1. NiAs-type NbS (P63/mmc), (10-10) surface, 8.5 Å film: r2SCAN+D3(BJ)-ATM calculated energy band gap 0.00 eV
2. barium copper oxide Ba₂Cu₃O₅ (#12), lithium at the copper position (Li(Cu)) (4-fold site), 1 in 15: PBEsol density of states within about 0.4 eV of the Fermi energy 0.417 states/eV per atom
3. scandium ruthenium nickel silicide ScRuNiSi₂ (#119), (1 0 0) surface, 7.7 Å film: HSE12s E_vac − E_F 4.49 eV
4. (1 1 0) intermetallic Mn₅Fe₂Ni₃ surface (#123), 4.0 Å film: MEAM (force field) E_surf 1.43 J m⁻²